{"compound": "free-standing wz-GaN(0001) (bulk space group P6_3mc, thickness of 10 cation layers)", "system": "2×2 supercell of area 35 Å², with 1 N³⁻ transferred across the film from its negative to its positive face", "method": "r2SCAN+rVV10", "remark": "not checked against measurements", "cation sublattice layer spacing L7–L8 (L1 at the positive face of the polarization P) [Å]": 2.590, "cation sublattice layer spacing L8–L9 (L1 at the positive face of the polarization P) [Å]": 2.592, "cation sublattice layer spacing L9–L10 (L1 at the positive face of the polarization P) [Å]": 2.589}